Calculated properties

According to PET-OMAD-S (machine-learned potential), tetragonal Ga₃InP₂Sb₂ [P-4m2] has a volume of 25.3 Å³/atom.

At the LAK level, cubic Al₃GaN₄ [P-43m] shows a volume of 10.8 Å³/atom.